{"formula": "2H-molybdenum diselenide", "case": "point defect As_Se, chemical potentials referenced to the elemental phases", "xc": "r²SCAN+rVV10 with HSE06 band edges", "remark": "not checked against measurements", "E_form (EF at midgap) [eV]": 1.10, "ground-state defect charge for EF − EV = Eg/2 [e]": -1}
{"formula": "N2 adsorbed on Al/Ir-terminated IrAl(110)", "xc": "rev-vdW-DF2", "remark": "this method missed its lab check", "binding energy to the surface (negative if bound) [eV]": -0.60, "ΔE_form (ref. NH3(g) and H2(g)) [eV]": 1.09}
{"formula": "clean Ru(0001)", "case": "gain peak (mostly the antisymmetric deformation of CH3 bonded to N) in the infrared difference spectrum (after less before, reacting groups only, field normal to the surface, 20 cm-1 line width) of the step Hf(NMe2)4 → Hf(NMe2)3* + NMe2*, slab model with a cell area of 1.0 nm²", "xc": "r²SCAN+rVV10", "remark": "such values missed their lab check in r2SCAN+rVV10; the product may have lower forms", "harmonic wavenumber [cm-1]": 1486}
{"formula": "gaseous WF5(OtBu)", "case": "name: (tert-butoxo)pentafluorotungsten", "xc": "binary-encounter-Bethe (BEB) theory on Hartree-Fock orbitals with an ωB97M-V threshold", "remark": "not checked against measurements; Hartree-Fock's electronic state may differ from DFT's", "maximum total ionisation cross section by electron impact [Å²]": 18.2, "position of the maximum in the electron ionisation cross-section [eV]": 102}
{"formula": "AlH(CH3)2* + TiF4* -> AlH(CH3)2F* + TiF3* on Al-terminated Al3Ti (110)", "xc": "RPBE//rev-vdW-DF2", "remark": "this method puts whole depositions too far uphill", "reaction energy with each species adsorbed separately [eV]": 0.22}
{"formula": "a-Si2N2O with NH2, OH and NH surface densities of 1.7, 3.4 and 3.4 nm⁻²", "case": "reaction N-H* + Si3H8 → N-SiH2(SiH3)* + SiH4, at a gas pressure of 10 Pa, in a 1.18 nm² simulation cell", "xc": "transition-state theory on r²SCAN+rVV10", "remark": "this method missed its lab check on sticking probabilities; its edge-sharing tetrahedra may be unusually reactive; one patch of a glass that a learned potential made; the slab has a lower form; with estimated vibrations", "lg(A/s⁻¹) for the forward reaction of the adsorbed reactant, T = 250 °C": 11.9, "log10 k_fwd (k_fwd in s⁻¹, adsorbed reactant) at 250 °C": -4.3}
{"formula": "Rh_2 on clean GaAs(110)", "case": "minimum-energy geometry found, adsorbate–surface reaction allowed", "xc": "r²SCAN+rVV10", "remark": "this method missed its lab check; an atom lies within the surface; it reacts with the surface, and a lower structure may well be missing", "energy released per atom when isolated adatoms aggregate into the cluster (positive if exothermic) [eV]": 0.18, "E/atom above the bulk metal [eV]": 1.10, "Eb/n relative to isolated gas-phase atoms (positive = bound) [eV]": 4.68}
{"formula": "an N dangling bond (backed by three Ga) near the interface of SiO2 on GaN(1-100)", "case": "0.8 Å into the GaN from interface 1, total charge 0, reaction: N• + H2 → N-H + H", "xc": "r2SCAN meta-GGA", "remark": "one path at one site in one model; the products have a lower arrangement; not checked against measurements", "final-state energy relative to the isolated neutral dangling bond and gas-phase H2 [eV]": -0.19}